DFT results

With r2SCAN-D4//ωB97X-D3(BJ), we obtain for the gas-phase oxidative addition RhCl(CO) + HI → RhHClI(CO) (remark: the same calculation in ωB97M-V missed its lab check on activation energies; part of the path wasn't followed, so the barrier may be higher) a transition-state enthalpy at 298 K (relative to the separated reactants, triplet path) of -40.9 kJ/mol.
With PBE0-D3(BJ)//ωB97X-D3(BJ), we obtain for the reaction of IrCl(CO)3 with SiH4 to form Ir(SiH3)(CO)3 and HCl in the gas phase (remark: not checked against measurements) a transition-state enthalpy at 298 K (relative to the separated reactants, singlet path, step 1 of 2) of 27.9 kJ/mol.
With r2SCAN-D4//ωB97X-D3(BJ), we obtain for gas-phase ligand exchange between MoF6 and Al(CH3)2Cl to form MoClF5 and Al(CH3)2F (remark: not checked against measurements) a transition-state enthalpy at 298 K (relative to the separated reactants, singlet path, step 2 of 2) of 9.4 kJ/mol.
With PW6B95-D3(BJ)//ωB97X-D3(BJ), we obtain for gas-phase ligand exchange between Rh(CH2CHCH2)3 and AlH3 to form RhH(CH2CHCH2)2 and AlH2(CH2CHCH2) (remark: not checked against measurements; one step's saddle wasn't found in DFT) a transition-state enthalpy at 298 K (relative to the separated reactants, singlet path, step 1 of 2) of -21.3 kJ/mol.
With PW6B95-D3(BJ)//ωB97X-D3(BJ), we obtain for the gas-phase reaction Ru(C2H5)Cp(CO)2 + HOSiH2OSiH2OH → Ru(OSiH2OSiH2OH)Cp(CO)2 + C2H6 (second reactant: a molecular model of a pair of neighbouring silanols; surface modeled: silica) (remark: not checked against measurements; a proton relay through the neighboring OH wasn't searched, and can be far lower; a lower saddle may exist) a transition-state enthalpy at 298 K (relative to the separated reactants, singlet path, step 2 of 2) of 124.2 kJ/mol.
Calculations on the gas-phase ligand exchange Nb((CH3)3CN)(N(CH3)2)3 + AlH3 → NbH((CH3)3CN)(N(CH3)2)2 + AlH2(N(CH3)2) with PBE0-D3(BJ)//ωB97X-D3(BJ) (remark: not checked against measurements) yield a transition-state enthalpy at 298 K (relative to the separated reactants, singlet path, step 2 of 2) of -120.9 kJ/mol.
Calculations on the gas-phase ligand exchange RhCl(CO)2 + Si2H6 → RhH(CO)2 + SiH3SiH2Cl with PW6B95-D3(BJ)//ωB97X-D3(BJ) (remark: not checked against measurements; one step's saddle wasn't found in DFT) yield a transition-state enthalpy at 298 K (relative to the separated reactants, singlet path, step 2 of 2) of -57.9 kJ/mol.
Calculations on the gas-phase proton-transfer reaction PtCl2(CO)2 + CH3OH → Pt(CH3O)Cl(CO)2 + HCl with r2SCAN-D4//ωB97X-D3(BJ) (remark: the same calculation in ωB97M-V missed its lab check on activation energies; one step's saddle wasn't found in DFT) yield a transition-state enthalpy at 298 K (relative to the separated reactants, singlet path, step 1 of 2) of 98.1 kJ/mol.
With PW6B95-D3(BJ)//ωB97X-D3(BJ), we obtain for the reaction of MoF5 with Si2H6 to form Mo(SiH3)F4 and SiH3F in the gas phase (remark: not checked against measurements; part of the path wasn't followed, so the barrier may be higher) a transition-state enthalpy at 298 K (relative to the separated reactants, doublet path) of 11.5 kJ/mol.
With CCSD(T)//ωB97X-D3(BJ), we obtain for the gas-phase protolysis Rh(CH2CHCH2)(CO)2 + HI → RhI(CO)2 + CH3CHCH2 (remark: the same calculation in ωB97M-V missed its lab check on activation energies; its basis overbinds saddles with such heavy atoms, so the barrier is probably too low) a transition-state enthalpy at 298 K (relative to the separated reactants, singlet path, step 2 of 2) of 11.4 kJ/mol.
Calculations on the bimolecular oxidative-addition reaction between Ru(CO)4(g) and HCl(g) producing RuHCl(CO)4(g) with r2SCAN-D4//ωB97X-D3(BJ) (remark: the same calculation in ωB97M-V missed its lab check on activation energies; part of the path wasn't followed, so the barrier may be higher) yield a transition-state enthalpy at 298 K (relative to the separated reactants, singlet path) of -25.7 kJ/mol.
Calculations on the bimolecular oxidative-addition reaction between MoCl4(g) and N2H4(g) producing Mo(NH2)2Cl4(g) with CCSD(T)//ωB97X-D3(BJ) (remark: the same calculation in ωB97M-V missed its lab check on activation energies; its basis overbinds saddles with such heavy atoms, so the barrier is probably too low) yield a transition-state enthalpy at 298 K (relative to the separated reactants, triplet path, step 2 of 2) of 40.2 kJ/mol.
With PBE0-D3(BJ)//ωB97X-D3(BJ), we obtain for the gas-phase ligand exchange Ni(CH2CHCH2)Cp + AlCl3 → Ni(CH2CHCH2)Cl + AlCpCl2 (remark: not checked against measurements) a transition-state enthalpy at 298 K (relative to the separated reactants, singlet path, step 1 of 2) of -41.7 kJ/mol.
With r2SCAN-D4//ωB97X-D3(BJ), we obtain for the gas-phase oxidative addition Ru(Me-amd)2(CO) + HCl → RuH(Me-amd)2Cl(CO) (Me-amd: N,N'-dimethylacetamidinate) (remark: the same calculation in ωB97M-V missed its lab check on activation energies; part of the path wasn't followed, so the barrier may be higher; one step's saddle wasn't found in DFT) a transition-state enthalpy at 298 K (relative to the separated reactants, singlet path, step 1 of 2) of -21.9 kJ/mol.
Calculations on the bimolecular gas-phase abstraction step CH3 + MoO2I2 → CH3I + MoO2I with PW6B95-D3(BJ)//ωB97X-D3(BJ) (remark: the same calculation in ωB97M-V missed its lab check on activation energies; the saddle lies below the separated products; part of the path wasn't followed, so the barrier may be higher) yield a transition-state enthalpy at 298 K (relative to the separated reactants, doublet path) of 9.7 kJ/mol.
With PBE0-D3(BJ)//ωB97X-D3(BJ), we obtain for gas-phase ligand exchange between TiF4 and Al(CH3)3 to form Ti(CH3)F3 and Al(CH3)2F (remark: not checked against measurements) a transition-state enthalpy at 298 K (relative to the separated reactants, singlet path, step 2 of 2) of -37.4 kJ/mol.
Calculations on the gas-phase addition reaction of MoO2Br2 with HCHO giving Mo(HCOO)(OH)Br2 with CCSD(T)//ωB97X-D3(BJ) (remark: not checked against measurements; its basis overbinds saddles with such heavy atoms, so the barrier is probably too low) yield a transition-state enthalpy at 298 K (relative to the separated reactants, singlet path, step 1 of 2) of 76.5 kJ/mol.
With PBE0-D3(BJ)//ωB97X-D3(BJ), we obtain for the gas-phase reaction HN(CH3)2 + Si(OH)3(Si(OH)3) → SiH(OH)3 + Si(OH)3(N(CH3)2) (second reactant: a molecular model of an oxygen vacancy, which is an Si-Si bond; surface modeled: silica) (remark: not checked against measurements) a transition-state enthalpy at 298 K (relative to the separated reactants, singlet path, step 1 of 2) of 51.4 kJ/mol.
With r2SCAN-D4//ωB97X-D3(BJ), we obtain for the gas-phase ligand exchange VOCl3 + BH3 → VH(O)Cl2 + BH2Cl (remark: not checked against measurements) a transition-state enthalpy at 298 K (relative to the separated reactants, singlet path, step 2 of 2) of -28.6 kJ/mol.
Calculations on the gas-phase silylation Rh(CH2CHCH2)(CO)2 + Si2H6 → Rh(SiH3)(CO)2 + SiH3CH2CHCH2 with PBE0-D3(BJ)//ωB97X-D3(BJ) (remark: not checked against measurements) yield a transition-state enthalpy at 298 K (relative to the separated reactants, singlet path, step 1 of 2) of 24.6 kJ/mol.
Calculations on the gas-phase ligand exchange Ir(acac)(CO)2 + SiH(CH3)3 → IrH(CO)2 + Si(CH3)3(OC(CH3)(CHC(CH3)(O))) (acac: acetylacetonate) with ωB97M-V//ωB97X-D3(BJ) (remark: not checked against measurements) yield a transition-state enthalpy at 298 K (relative to the separated reactants, singlet path, step 1 of 2) of 62.6 kJ/mol.
Calculations on the O-transfer channel of the gas-phase PtCl2(CO) + N2O reaction leading to PtOCl2(CO) + N2 with PW6B95-D3(BJ)//ωB97X-D3(BJ) (remark: the same calculation in ωB97M-V missed its lab check on activation energies; a run didn't converge; strong spin-orbit coupling is left out) yield a transition-state enthalpy at 298 K (relative to the separated reactants, triplet path, step 2 of 2) of 183.8 kJ/mol.
Calculations on the bimolecular oxidative-addition reaction between MoBr4(g) and H2(g) producing MoH2Br4(g) with PW6B95-D3(BJ)//ωB97X-D3(BJ) (remark: the same calculation in ωB97M-V missed its lab check on activation energies; part of the path wasn't followed, so the barrier may be higher) yield a transition-state enthalpy at 298 K (relative to the separated reactants, singlet path) of 172.8 kJ/mol.
With ωB97M-V//ωB97X-D3(BJ), we obtain for the gas-phase silylation Ir(acac)(CO)2 + SiH4 → Ir(SiH3)(CO)2 + Hacac (Hacac: acetylacetone (enol), acac: acetylacetonate) (remark: not checked against measurements) a transition-state enthalpy at 298 K (relative to the separated reactants, singlet path, step 2 of 2) of 116.1 kJ/mol.
Calculations on the gas-phase proton-transfer reaction SiH3N(CH3)2 + HI → SiH3I + HN(CH3)2 with r2SCAN-D4//ωB97X-D3(BJ) (remark: the same calculation in ωB97M-V missed its lab check on activation energies) yield a transition-state enthalpy at 298 K (relative to the separated reactants, singlet path, step 2 of 2) of -26.2 kJ/mol.
With PBE0-D3(BJ)//ωB97X-D3(BJ), we obtain for the gas-phase silylation RhCp(CO)2 + SiH4 → Rh(SiH3)(CO)2 + CpH (remark: not checked against measurements; a lower saddle may exist) a transition-state enthalpy at 298 K (relative to the separated reactants, singlet path, step 1 of 2) of 124.1 kJ/mol.
Calculations on the gas-phase ligand exchange TiCpCl3 + Al(CH3)3 → Ti(CH3)CpCl2 + Al(CH3)2Cl with PW6B95-D3(BJ)//ωB97X-D3(BJ) (remark: not checked against measurements) yield a transition-state enthalpy at 298 K (relative to the separated reactants, singlet path, step 2 of 2) of -7.2 kJ/mol.
With ωB97M-V//ωB97X-D3(BJ), we obtain for the gas-phase ligand exchange Cu(dmap)2 + BH3 → CuH(dmap) + BH2OCH(CH2N(CH3)2)(CH3) (dmap: 1-dimethylamino-2-propoxide) (remark: not checked against measurements) a transition-state enthalpy at 298 K (relative to the separated reactants, doublet path, step 2 of 2) of -63.3 kJ/mol.
With r2SCAN-D4//ωB97X-D3(BJ), we obtain for the gas-phase ligand exchange Rh(acac)(cod) + AlH3 → RhH(cod) + AlH2(acac) (acac: acetylacetonate, cod: 1,5-cyclooctadiene) (remark: not checked against measurements; a lower saddle may exist) a transition-state enthalpy at 298 K (relative to the separated reactants, singlet path, step 2 of 2) of -127.1 kJ/mol.
Calculations on the homogeneous gas reaction MoOCl3 + SiH2 → MoO(SiH2Cl)Cl2 (bond insertion) with CCSD(T)//ωB97X-D3(BJ) (remark: the same calculation in ωB97M-V missed its lab check on activation energies; its basis overbinds saddles with such heavy atoms, so the barrier is probably too low) yield a transition-state enthalpy at 298 K (relative to the separated reactants, doublet path, step 2 of 2) of -217.5 kJ/mol.
Calculations on the gas-phase abstraction RhCl(CO)2 + H → Rh(CO)2 + HCl with PW6B95-D3(BJ)//ωB97X-D3(BJ) (remark: the same calculation in ωB97M-V missed its lab check on activation energies; the saddle lies below the separated products; part of the path wasn't followed, so the barrier may be higher) yield a transition-state enthalpy at 298 K (relative to the separated reactants, doublet path) of -113.0 kJ/mol.
With PW6B95-D3(BJ)//ωB97X-D3(BJ), we obtain for the gas-phase silylation Ir(Me-amd)(CO)2 + SiH4 → Ir(SiH3)(CO)2 + HMe-amd (HMe-amd: N,N'-dimethylacetamidine, Me-amd: N,N'-dimethylacetamidinate) (remark: not checked against measurements) a transition-state enthalpy at 298 K (relative to the separated reactants, singlet path, step 1 of 2) of 41.3 kJ/mol.